Simulation summary

formula; space group; experimental value; functional; result
Zr5Al4; P63/mcm; -; r2SCAN; "density 5.24 g/cm³; energy above competing phases 64 meV/atom; cohesive energy 5.21 eV/atom; states at Fermi level 0.68 per eV per atom"
ThCoP; Pnma; -; r2SCAN; "density 9.79 g/cm³; energy above competing phases 210 meV/atom; cohesive energy 5.64 eV/atom; states at Fermi level 0.54 per eV per atom"
KSrBi2O6; Pmc21; -; PBEsol; "density 7.09 g/cm³; states at Fermi level 0.11 per eV per atom"
orthorhombic germanium(II) selenide; -; density 5.529 g/cm³ (orthorhombic); vdW-DF3-opt2; "density 5.41 g/cm³; energy above competing phases 10 meV/atom"
BiIrWO6; P21/c; -; r2SCAN; "density 9.93 g/cm³; energy above competing phases 79 meV/atom; cohesive energy 5.42 eV/atom"
Th4C3O; Pm-3m; -; PBE; "density 10.96 g/cm³; energy above competing phases 21 meV/atom; cohesive energy 7.42 eV/atom; states at Fermi level 0.59 per eV per atom"
UCoSb2; C2/m; -; r2SCAN; "density 9.74 g/cm³; energy above competing phases 204 meV/atom; cohesive energy 4.07 eV/atom; states at Fermi level 0.64 per eV per atom"
La2SmAl6; P6/mmm; -; r2SCAN; "density 4.38 g/cm³; states at Fermi level 0.529 per eV per atom"
ScIrB4; Cmmm; -; r2SCAN; "density 8.12 g/cm³; energy above competing phases 10 meV/atom; cohesive energy 6.62 eV/atom; states at Fermi level 0.17 per eV per atom"
Zn2GeS4; I-42m; -; r2SCAN+rVV10; "density 3.78 g/cm³; energy above competing phases 2 meV/atom; cohesive energy 3.54 eV/atom"
IrTeI; Pmmn; -; r2SCAN+rVV10; "density 8.66 g/cm³; energy above competing phases 35 meV/atom; cohesive energy 4.07 eV/atom; states at Fermi level 0.13 per eV per atom"
γ-dimagnesium silicate; -; density 3.55 g/cm³ (γ spinel, 298 K, magnesium end-member); r2SCAN; "density 3.57 g/cm³; energy above competing phases 55 meV/atom; cohesive energy 5.80 eV/atom"